Computed values

PBEsol ΔSCF on r2SCAN+rVV10 geometries gives a Hf atom (bonded to 4 Cl, and to 3 O of the surface) of intact adsorbed HfCl4 on hydroxylated MgO(111), with 13.1 bridging OH per nm² (coverage 1.09 per nm²) (remark: not checked against measurements; less sure for a transition metal in a compound) a core-level Hf 4f7/2 binding-energy shift (relative to Hf bonded to 4 Cl in gaseous HfCl4) of -4.43 eV.

ωB97X-D3(BJ) gives gaseous Hf(vinyl)(OMe)3⁻ (doublet, anion of: trimethoxo(vinyl)hafnium) (remark: the ion is at best metastable) a Hf-C distance (center to ligand) of 2.292 Å, a Hf-O distance (center to ligand) of 1.990 Å, a smallest C-Hf-O angle of 92 degrees, a largest C-Hf-O angle of 116 degrees, a smallest O-Hf-O angle of 96 degrees and a largest O-Hf-O angle of 160 degrees.

r2SCAN with half a core hole predicts that an O atom (neighbours Zn at 1.90 Å (which has 3 O), Ga at 1.94 Å (4 O), Zn at 1.98 Å (4 O), In at 2.48 Å (6 O)) in amorphous InGaZnO4 with a low mass density of 4.75 g cm⁻³ (undefected host, quenched structure no. 2, broadening width 1 eV, energies corrected to reproduce the experimental peak in ZnO) (remark: not checked against measurements; a learned potential made the glass) has a peak cross-section of the O K-edge absorption (1st of 3 peaks) of 1.34 Mb, a peak cross-section of the O K-edge absorption (2nd of 3 peaks) of 1.26 Mb and a peak cross-section of the O K-edge absorption (3rd of 3 peaks) of 0.42 Mb.

B2GP-PLYP-D3(BJ)//ωB97X-D3(BJ) gives the gas-phase dissociative ionization e⁻ + GeH2(iBu) → GeH2 + iBu⁺ (rearranged) + 2 e⁻ (remark: not checked against measurements) a thermochemical threshold energy at 0 K of 8.56 eV.

ωB97M-V//ωB97X-D3(BJ) gives gaseous SiMe3(OH) (name: hydroxytrimethylsilane) (remark: not checked against measurements) a vertical ionization energy of 10.23 eV and an adiabatic ionization energy of 9.35 eV.

TASK on r2SCAN geometries gives InP (F-43m) at a substitutional C doping level of 7.3×10²⁰ cm⁻³ (In-site dopant fraction x = 3.7%) (periodic array of neutral dopants, at the undoped r2SCAN+rVV10 lattice, site symmetry 3m, no spin-orbit coupling) (remark: not checked against measurements; another form is close in energy, and other methods may prefer it; one dopant per cell can't show mixed charge states) a number of free carriers per dopant in the host's bands of 0.00.

r2SCAN meta-GGA gives C at the coincidence-site interface joining Cu(001) to TiN(001) (one solute atom per 0.83 nm², with TiN strained 1.5% and 1.5% to fit a 13:9 surface-cell match at 33.7° rotation) (remark: not checked against measurements; an idealized interface, with no sites tried inside the TiN) a free-surface segregation energy from an interstitial site in bulk Cu (negative if bound) (solute on the TiN fracture surface) of -0.49 eV.

ωB97M-V//ωB97X-D3(BJ) gives WF3Cl2⁺ formation from gas-phase WF3Cl3 (e⁻ + WF3Cl3 → WF3Cl2⁺ + Cl + 2e⁻) (remark: not checked against measurements) a thermochemical threshold energy at 0 K of 11.36 eV.

PBEsol + Boltzmann transport with a constant mean free path predicts that Ba in No. 225 (at the r2SCAN equilibrium geometry) (remark: the same calculation in r2SCAN missed its lab check; the lattice has imaginary phonons at 295 K in one or more functionals) has an ordinary weak-field Hall coefficient at 295 K (negative if electron-like) of 14.3 ×10⁻¹⁰ m³/C.

transition-state theory on ωB97M-V//r2SCAN+rVV10 predicts that the reaction Ru(EtCp)* + H2 → RuH(EtCp)* + H* (with that H on an atom that held the fragment) on β-Si3N4(0001) with 6.0 OH and 6.0 NH per nm², carrying the product of O-H* + Ru(EtCp)2 → O-Ru(EtCp)* + EtCpH (1.50 nm² surface unit cell, gas-phase pressure of 10 Pa) (remark: not checked against measurements; includes a rearrangement of the surface; the product can fall back, so it assumes a further step that takes 1 s; the slab has a lower form) has a log10 of the net rate per site in s⁻¹, ignoring competing reactions (150 °C) of -11.3, a log10 of the net rate per site in s⁻¹, ignoring competing reactions (250 °C) of -11.3, a log10 of the net rate per site in s⁻¹, ignoring competing reactions (350 °C) of -11.3 and a log10 of the net rate per site in s⁻¹, ignoring competing reactions (450 °C) of -11.2.

rev-vdW-DF2 predicts that the reaction cyclo[CH2CH2CH2CH2CH2]* → cyclo[CH2CH2CH2CH2CH]* + H* on Mo/N-terminated β-Mo2N(001) (remark: not checked against measurements) has a reaction energy (each species adsorbed separately) of -0.21 eV.

CCSD(T)//ωB97X-D3(BJ) gives the gas-phase dissociative ionization e⁻ + ZnH(NEtMe) → Zn(NEtMe)⁺ + H + 2 e⁻ (remark: not checked against measurements) a thermochemical threshold energy at 0 K of 10.82 eV.

RPBE//r2SCAN+rVV10 gives the reaction HCl(g) → HCl(surface, split or whole) on otherwise bare In2O3(111) slab in the bixbyite structure carrying 5.1 adsorbed HCl per nm² (simulation cell with a 1.78 nm² cross-section parallel to the surface) (remark: not checked against measurements; a rebuilt layer, which a real surface needn't reach) a mean reaction energy (from zero up to this coverage) of -0.96 eV and a mean reaction energy (from 3.4 per nm² up to this coverage) of -0.40 eV.

ωB97M-V//ωB97X-D3(BJ) predicts that gaseous InF2 (name: indium difluoride) has a change in the cation's energy on relaxing from the neutral's geometry of -1.12 eV and a change in the anion's energy on relaxing from the neutral's geometry of -0.41 eV.

rev-vdW-DF2 predicts that the fragmentation of adsorbed SiHN(CH3)2 into N(CH3)2 and SiH adspecies on Si-terminated TaSi2(10-12) (remark: not checked against measurements) has a reaction energy (each species adsorbed separately) of -0.31 eV.

B2GP-PLYP-D3(BJ)//ωB97X-D3(BJ) predicts that gaseous Mn(iPr-amd) (name: (N,N'-diisopropylacetamidinato)manganese) (remark: the quintet is spin-contaminated, so the true gap may differ much) has an electronic energy of the quintet relative to the septet of 0.54 eV.